Calculated properties

| Crystal | Space group | System | Method | Result |
|---|---|---|---|---|
| IrRhNi2Al4 | R-3m | (11-20) surface, 10.4 Å film | r2SCAN meta-GGA | D(E) averaged from about 0.2 eV below to about 0.2 eV above EF 0.392 states/eV per atom |
| In3AlN3As | P3m1 | Sn_As, 1 out of 4 | r²SCAN+rVV10 | D(E) averaged from about 0.4 eV below to about 0.4 eV above EF 0.110 states/eV per atom |
| Sn4SiGe5 | Cm | Bi substituting for Sn (site 2 of 4), 1 in 12 | optB88-vdW | D(E) averaged from about 0.4 eV below to about 0.4 eV above EF 0.156 states/eV per atom |
| LaCuO3 | P2_1/c | V_O^{0} (site 3 of 3), 40-site supercell, all Δμ = 0 relative to the elemental phases | r2SCAN meta-GGA | E_form 1.59 eV |